First-principles data

| Crystal | Symmetry | Case | Theory | Remark | Result |
|---|---|---|---|---|---|
| gas-phase dissociation iPr-amd → CH3CHNC(CH3)NCH(CH3)2 + CH3 | - | parent molecule: the neutral radical of the N,N'-diisopropylacetamidinato ligand | PBE0-D3(BJ)//ωB97X-D3(BJ) | not checked against measurements | bond dissociation energy at 0 K 1.18 eV |
| a 4-atom Ni cluster on bare TiN(111), ending in Ti | - | unreacted with the surface | RPBE | the same calculation in r2SCAN+rVV10 missed its lab check; the program warned about an electronic state; the slab's magnetism may be an artefact | energy of the heaped or upright form less the flat-lying form 1.63 eV |
| HCHO* → CH2* + O* on the Si-terminated (10-11) surface of hexagonal MoSi2 | - | - | RPBE//rev-vdW-DF2 | - | activation barrier from the adsorbed reactant 1.20 eV; energy of the transition state relative to the gas-phase reactant -0.15 eV |
| a free-standing (101) film of 8 cation layers cut from polar orthorhombic (Pca21) Hf0.5Zr0.5O2 | - | polar axis c, Hf and Zr in alternate planes, with 4 H2O taken up on each face per 37 Å² cell | r2SCAN+rVV10 | not checked against measurements; it may have no barrier to the lower form; only metastable | spacing between cation layers 1 and 2 (counted from the polarization's positive face) 1.705 Å; spacing between cation layers 2 and 3 (counted from the polarization's positive face) 1.856 Å; spacing between cation layers 3 and 4 (counted from the polarization's positive face) 1.848 Å; spacing between cation layers 4 and 5 (counted from the polarization's positive face) 1.830 Å; spacing between cation layers 5 and 6 (counted from the polarization's positive face) 1.840 Å; spacing between cation layers 6 and 7 (counted from the polarization's positive face) 1.836 Å |
| amorphous InGaZnO4 | - | O atom (bonded to 2 In, 1 Ga and 1 Zn; 3.55 Å from the defect) at an O vacancy holding one H (charge +1; as H on metal; the missing O was bonded to 1 In and 3 Ga; nearest metals Ga at 2.0 Å, Ga at 2.3 Å, Ga at 2.4 Å, In at 2.5 Å and Ga at 3.7 Å) | HSE06 on r2SCAN geometries | such values missed their lab check; a learned potential made the glass | quadrupole coupling C_Q of ¹⁷O -3.15 MHz |
| amorphous Al2SiO5 | - | reaction Si-O + NH3 → Si-NH2 + H-O of one molecule with one Si-O bond, at one 1.57 Å bond picked for a low transition state, with the attacked Si bonded to 4 O, and the leaving O to 1 Si and 1 Al at an angle of 147° to the bond | r2SCAN+rVV10 | barely checked against measurements; a learned potential made the glass; other bonds change too; probably about 0.2 eV too low, to judge by coupled cluster on molecules; the search is unsure in glasses with a metal; includes the molecule's move from another atom, where it may react more easily; the attacked bond doesn't fully break | activation barrier (from the molecule's lowest state beside the bond) 1.47 eV |
| pristine α-Al2O3(0001) | - | ordered monolayer of the thiol C11H22S (R-SH → RS* + H*, R = undec-10-enyl, H* on a surface anion), 5.11 molecules/nm², 1 per cell | rev-vdW-DF2 | this kind of calculation missed its lab check; such changes were mostly too negative | change in work function on coating (the step in the vacuum level, with no band bending) 0.83 eV |
| gas-phase dissociative electron attachment e⁻ + GeEtCl → GeEt⁻ + Cl | - | - | B2GP-PLYP-D3(BJ)//ωB97X-D3(BJ) | not checked against measurements | thermochemical threshold energy at 0 K 3.34 eV |
| non-crystalline In–Ga–Zn oxide with [In]:[Ga]:[Zn] = 1:2:1 | - | O atom (bonded to 3 Ga; 3.35 Å from the defect) at interstitial H (charge -1; as a hydroxyl; nearest metals Zn at 2.3 Å, Ga at 2.4 Å, Zn at 2.9 Å, In at 2.9 Å and Ga at 3.0 Å) | HSE06 on r2SCAN geometries | such values missed their lab check; a learned potential made the glass; metals trap two of the electrons, and in HSE06 such forms are almost never as stable as charge +1; includes a lasting rearrangement of the glass | quadrupole coupling C_Q of ¹⁷O 5.40 MHz |
| magnesium-doped wurtzite ZnO (25% of cation sites) | - | stress-free, single Zn36Mg12O48 special quasirandom structure, lowest-barrier path found without constraints for polarization reversal in 48 formula units | DFT (PBEsol) | not checked against measurements | switching barrier 56.0 meV per formula unit |
| gaseous Rh(NH2)3 | - | name: triamidorhodium | ωB97M-V//ωB97X-D3(BJ) | - | Rh 4d share of the extra electron's orbital in the relaxed anion 63 %; N 2p share of the extra electron's orbital in the relaxed anion 24 %; N 2s share of the extra electron's orbital in the relaxed anion 7 %; root-mean-square radius of the extra electron's orbital in the relaxed anion 1.6 Å |
| (101) surface of α-cristobalite SiO2 with 4.9 Q³ silanols/nm² | - | band of the antisymmetric C-H stretch of CH3 bonded to N (the 3rd highest in wavenumber of 3 such; 2 modes per cell) at the reacting site after the step O-H* + Mo(NtBu)2(NMe2)2 → O-Mo(NtBu)2(NMe2)* + HNMe2, cell area 1.6 nm² | rev-vdW-DF2 | the product may have lower forms | mean length of the stretching bonds 1.107 Å |
| wurtzite AlN with Ca on 16.7% of the cation sites and Zr on 16.7% of the cation sites | - | (0001) film at +1% biaxial strain, one quasi-random Al32Ca8Zr8N48 cell | DFT (r2SCAN) | not checked against measurements | static permittivity perpendicular to c (at fixed strain) 10.39; static permittivity along c (at fixed strain) 14.03 |
| a 3-layer stack of BN in Ab Bc Cb stacking | - | sites lettered from the bottom, anions in capitals | optB86b-vdW | not checked against measurements | lattice constant (fixed at the lone layer's) 2.510 Å; interlayer binding energy (per interface) 24.86 meV/Å²; electrostatic potential step (vacuum above minus below) 143.1 mV; out-of-plane 2D polarization (positive upward) 1.267 pC/m |
| the gas-phase reaction Sn(NEtMe)4 + HF → SnF(NEtMe)3 + HNEtMe | - | - | ωB97M(2)//PBE0-D3(BJ) | not checked against measurements | reaction enthalpy at 298 K -72.2 kJ/mol |
| B2H6 on the Ge(100)-(2×1):Cl surface, one Cl on every dimer atom | - | non-dissociative adsorption, θ = 0.78 nm⁻² | ωB97M-V//r2SCAN+rVV10 | not checked against measurements | adsorption energy (negative if bound) -0.20 eV |
| a-SiCN:H (39 at.% H, Si36N22C28H54) | - | one H2 molecule, at the saddle point, passing through a ring of 12 Si, 5 C and 7 N at one cell's bottleneck, centered 1.75 Å from the nearest atom of the glass before gas insertion, closest approach H to H 1.87 Å | r2SCAN+rVV10 | the glass is a bond-switching model | Bader charge of the molecule -0.01 e; bond length in the molecule 0.735 Å; largest displacement of an atom of the glass 0.21 Å; strain energy of the glass 0.14 eV |
| amorphous In-Ga oxide (In:Ga = 3:1) | - | O atom (neighbours In at 2.12 Å (which has 5 O), In at 2.14 Å (5 O), In at 2.16 Å (6 O), In at 2.34 Å (7 O)), defect-free, quenched sample 1 | LAK ΔSCF on r2SCAN geometries | not checked against measurements; a learned potential made the glass | core-level O 1s binding-energy shift (relative to its element's mean in the defect-free film) -0.20 eV |
| reaction Ru(dmbd)(CO)3* → Ru(CH3C(CH2)C(CH2)CH2)(CO)3* + H* on Ru/Si-terminated CsCl-type RuSi(110) | - | dmbd: 2,3-dimethylbutadiene | RPBE//rev-vdW-DF2 | this method puts whole depositions too far uphill | reaction energy (each species adsorbed separately) 0.27 eV |
| gaseous ZnEt(NHMe) | - | name: ethyl(methylamido)zinc | ωB97M-V//ωB97X-D3(BJ) | not checked against measurements; the ion is at best metastable | adiabatic electron affinity -0.40 eV; anion vertical detachment energy 0.37 eV |
| gaseous ZnMe(NHMe) | - | name: methyl(methylamido)zinc | ωB97M-V//ωB97X-D3(BJ) | - | change in the cation's energy on relaxing from the neutral's geometry -0.19 eV |
| gas-phase dissociative ionization e⁻ + PH2Me → PH2⁺ + CH3 + 2 e⁻ | - | - | r2SCAN-D4//ωB97X-D3(BJ) | not checked against measurements | thermochemical threshold energy at 0 K 12.91 eV |
| bare (0001)-oriented ruthenium surface | - | C atom (in C3H9Si; bonded to 3 H and Si) of reacted SiHMe3 (split into C3H9Si (on Ru) and H (on Ru)), at a coverage of 0.99/nm² | r2SCAN ΔSCF on r2SCAN+rVV10 geometries | its lab check passed, but had no case like this; other products may be lower | core-level C 1s binding energy (from the Fermi level, calibrated to one measured line) 283.58 eV |
| diamond cubic Si | Fd-3m | indium-vacancy complex (InSi–VSi), charge -1, spin 1, about D3d symmetry, nucleus: Si with 4 Si at 2.35 to 2.36 Å, 3.91 Å from the atom with the most spin, mean of 12 alike | PBEsol on HSE06 geometries | rough, as it's sensitive to the k-mesh; the isotropic part lacks core polarization | isotropic ²⁹Si hyperfine coupling a -3.17 MHz; axial ²⁹Si hyperfine coupling b (A∥ = a + 2b) -1.22 MHz |
| one W atom on free-standing monolayer h-BN with a 21.8° tilt boundary of pentagons and heptagons, with N-N bonds | - | - | HSE06+rVV10 on r2SCAN+rVV10 geometries | not checked against measurements; the highest hop lies on one face, not in the crossing; assumes that the spin changes freely | barrier to pass through the sheet from its deepest site 3.27 eV |
| polar o-ZrO2 with 6.25% of the cations replaced by Gd and 1.56% of the O sites left vacant as compensation | - | (111) film, 0% biaxial strain, Zr30Gd2O63 SQS cell, single domain, axis 1 = long axis, axis 3 ∥ P (fluorite reference) | r2SCAN+rVV10 | not checked against measurements | piezoelectric constant e33 -1.08 C/m²; piezoelectric constant e31 -0.73 C/m²; piezoelectric constant e32 -1.63 C/m²; piezoelectric constant e15 -0.03 C/m²; piezoelectric constant e24 0.86 C/m² |
| hexagonal WRh3 | P6_3/mmc | - | LAK | not checked against measurements | product ρλ of resistivity and mean free path (constant mean free path, along a) 12.2 ×10⁻¹⁶ Ω m²; product ρλ of resistivity and mean free path (constant mean free path, along c) 8.30 ×10⁻¹⁶ Ω m²; product ρλ of resistivity and mean free path (constant mean free path, averaged over directions) 10.5 ×10⁻¹⁶ Ω m² |
| monolayer HfSe2 on a polar monolayer of α-In2Se3-type In2S3 | - | 1×1 on 1×1 cells, the polar layer strained to fit, the polar layer's dipole towards HfSe2, which lies on its fourfold side | rev-vdW-DF2 | not checked against measurements | valence band maximum relative to the vacuum above -5.448 eV; conduction band minimum relative to the vacuum above -5.190 eV |
| amorphous WO3 with 4.1 OH/nm² (model of the native oxide on W) | - | reaction Ru(dmbd)(CO)3 → C9H9O3Ru* + H* (by C-H scission; Ru(dmbd)(CO)3 = tricarbonyl(2,3-dimethylbutadiene)ruthenium), 1.46 nm² supercell | r2SCAN+rVV10 | one patch of a glass that a learned potential made | length of the new H-O bond in the product 0.98 Å; length of the new C-W bond in the product 2.12 Å |
| isolated HfO2(111) slab of 2 cation planes constructed from the rhombohedral R3 phase | - | Miller indices based on a 5.1 × 5.1 × 5.1 Å unit cell, unpassivated, surfaces named according to the polarization before relaxation | r2SCAN+rVV10 | not checked against measurements; the film left that phase as it relaxed, and what it became depends on the search | mean cation Bader charge in cation layer 1 (counted from the polarization's positive face) 2.68 e; mean cation Bader charge in cation layer 2 (counted from the polarization's positive face) 2.68 e |
| decomposition of surface-bound CHCCH to surface-bound CHC and CH on silicon-terminated TaSi2(10-12) | - | - | harmonic transition-state theory on rev-vdW-DF2 | this method missed its lab check on barriers; the surface itself rearranges | log10 of the forward rate constant in s⁻¹ (200 °C) 1.1; log10 of the forward rate constant in s⁻¹ (300 °C) 3.2; log10 of the forward rate constant in s⁻¹ (400 °C) 4.7; log10 of the backward rate constant in s⁻¹ (300 °C, per site at unit coverages) 1.3 |
| non-crystalline In–Ga–Zn oxide with [In]:[Ga]:[Zn] = 2:3:1 | - | O atom (bonded to 1 In and 2 Ga; 3.55 Å from the defect) at interstitial H (charge -1; as H on metal; nearest metals In at 1.8 Å, Ga at 1.8 Å, Zn at 2.8 Å, Ga at 3.0 Å and In at 3.1 Å) | HSE06 on r2SCAN geometries | such values missed their lab check; a learned potential made the glass; usually not the lowest form at this charge | quadrupole coupling C_Q of ¹⁷O 5.27 MHz |